Simulation summary

When Ag₂CdGeSe₂Te₂ (C2, no. 5) (+0.5% uniaxial strain along [010]) is calculated with DFT-HSE06, the computed E_g (direct) is 0.735 eV. When InGa₆P₇ (R3m, no. 160) (+2% biaxial strain in the (0001) plane) is calculated with DSH+SOC, the computed E_g (direct) is 1.887 eV.